Calculated properties

reaction in water in which HF, acting with HCl, cleaves the Si–O bond of a Si(OSiH3)3-OSiH3 cluster used to model SiO2, 3 additional explicit water molecules, 1 M preassociated etchant, alternative associative pathway, not the lowest path found by ωB97M-V/SMD//B3LYP-D4 (remark: this method missed its lab check) → Gibbs energy barrier at 25 °C (largest rise from the reactants or any minimum reached first) 76.2 kJ/mol